Calculated properties

Calculations on hexafluoroacetylacetone (enol) adsorbed on hydroxylated monoclinic ZrO2(-111), with 4.5 bridging OH per nm² (coverage 0.75 per nm², reacted: split into C5HO2F6 (on Zr) and H (on O), 1 O-H bond opened) with rev-vdW-DF2//r2SCAN+rVV10 (remark: not checked against measurements; other products may be lower) yield a reactive adsorption energy from the gas (negative if exothermic) of -1.67 eV.